Simulation summary

With CCSD(T)//ωB97X-D3(BJ), we obtain for the gas-phase dissociative ionization e⁻ + SiH3(OiPr) → SiH3⁺ + OiPr + 2 e⁻ (remark: not checked against measurements) a thermochemical reaction threshold ΔE(0 K) of 12.90 eV.